When the step edge parallel to [010] between (100) terraces of Pt (platinum) [Fm-3m] (no reconstruction, monolayer-high) is calculated with DFT-PBEsol (remark: the same calculation in r2SCAN+rVV10 missed its lab check; not converged with the slab's thickness or the k-mesh; sensitive to numerical error, as the lowest step costs so little), the ratio of step energies (this one's per length to that of the step along [011]) is 4.49.